First-principles data

Ta_W defect in freestanding single-layer 2H-WS2 at −2% biaxial strain; hybrid DFT (HSE06) (remark: depends on the cell's size; not checked against measurements); formation energy when neutral (from bcc Ta and bcc W): -0.28 eV
α-alumina [R-3c, No. 167], Fe interstitial defect (Fe_i), charge state +3, 1 unpaired electron, free-carrier scattering neglected, defect concentration 1×10²⁰ cm⁻³, directionally averaged; PBEsol (partly with r2SCAN force constants) + T-matrix and Boltzmann transport (remark: the same calculation in r2SCAN missed its lab check on dopants that give free carriers; the defect's scattering is probably a little low; leaves out scattering by the defect's spin or reorientation; sensitive to a small gap between the defect's levels); lattice thermal conductivity at 300 K (free paths limited by boundaries to 20 nm): 9.60 W/(m K); lattice thermal conductivity at 300 K (free paths limited by boundaries to 100 nm): 14.8 W/(m K); lattice thermal conductivity at 300 K (free paths limited by boundaries to 1000 nm): 21.7 W/(m K)
bare TiN(100), Ga atom (bonded to Cl, and to Ti of the surface) of intact adsorbed GaCl3, coverage 0.86 per nm²; r2SCAN+rVV10 (remark: partly dissociated, with a bond stretched by over 18%; at best metastable, as a reacted form is lower); bond length Ga-Cl: 2.54 Å; bond length Ga-Ti (to the surface): 2.98 Å; height above the adsorbate-free surface's top heavy atom: 2.4 Å
gaseous MnCp(CO)(PF3), name: carbonyl(cyclopentadienyl)(trifluorophosphine)manganese; PBE0-D3(BJ)//ωB97X-D3(BJ) (remark: a ground state's spin is unsure); electronic energy of the singlet relative to the triplet: 0.29 eV
gas-phase ligand exchange Ti(N(CH3)2)3Cp + Zn(C2H5)2 → Ti(N(CH3)2)2(C2H5)Cp + Zn(N(CH3)2)(C2H5); transition-state theory with Eckart tunneling on r2SCAN-D4//ωB97X-D3(BJ) (remark: not checked against measurements; part of the path wasn't followed, so the barrier may be higher); log10 of the rate constant in cm³ molecule⁻¹ s⁻¹ (100 °C, high-pressure limit): -28.6; log10 of the rate constant in cm³ molecule⁻¹ s⁻¹ (200 °C, high-pressure limit): -26.2; log10 of the rate constant in cm³ molecule⁻¹ s⁻¹ (300 °C, high-pressure limit): -24.7; log10 of the rate constant in cm³ molecule⁻¹ s⁻¹ (400 °C, high-pressure limit): -23.6
O-vacancy defect near the interface between Al2O3 and Ge(001), 0.6 Å deep in amorphous Al2O3, measured from interface 2, the lower (001) face of Ge, at a site with 1 Al and 2 Ge nearest neighbours; hybrid DFT (HSE06) (remark: one site in one model; one charge is only metastable; this method missed its lab check; includes rebonding); vertical level above valence band of Ge (charge -1 to 0): 0.13 eV; relaxation energy after the vertical transition (charge -1 to 0): 1.39 eV; mass-weighted displacement ΔQ between the charge states (0/-1): 8.7 amu^½ Å
monoclinic hafnium oxide, complex formed by a Li interstitial defect and Sc at the Hf position (Li_i–Sc_Hf), charge +1, spin 1/2, about C1 symmetry, nucleus: O with 1 Li at 2.14 Å, 1 Sc at 2.19 Å and 2 Hf at 2.21 to 2.27 Å, with the most spin; hybrid DFT (HSE06); principal ¹⁷O hyperfine value (smallest in size): 74.1 MHz; principal ¹⁷O hyperfine value (middle in size): 74.7 MHz; principal ¹⁷O hyperfine value (largest in size): -286 MHz; core-polarization part of the isotropic ¹⁷O hyperfine coupling: 102 MHz
Al7BN8 [Cm, No. 8], Co at the B position (CoB), ordered phase of the alloy, optimal growth conditions for incorporation, chemical potentials of 0 eV (Co) and -1.72 eV (B) relative to their elemental references; r2SCAN with HSE06 band edges (remark: the host itself is unstable; the chemical potentials are unsure; not checked against measurements); formation energy with Fermi level at valence band top (charge +2): -1.16 eV; formation energy with Fermi level at valence band top (charge +1): -0.89 eV; formation energy with Fermi level at valence band top (charge 0): 0.00 eV; formation energy with Fermi level at valence band top (charge -1): 2.04 eV; formation energy with Fermi level at valence band top (charge -2): 6.80 eV; formation energy with Fermi level at valence band top (charge -3): 12.32 eV